Simulation summary

When an As atom (bonded to 1 Al at 2.50 Å, 1 Ga at 2.53 Å, 1 As at 2.54 Å and 1 In at 2.73 Å; 0.0 Å from the defect's centre; 1.1 Å into the In0.5Ga0.5As from the interface) at an As dangling bond (backed by one Al, one Ga and one In) (charge +1; 1.1 Å into the In0.5Ga0.5As from the interface) in a stack of Al2O3 on the As-terminated In0.5Ga0.5As(001) surface is calculated with HSE06 (remark: one small model of the interface; the alloy is an ordered stand-in), the ground-state intrinsic atomic orbital (IAO) charge on the arsenic atom is -0.10 e.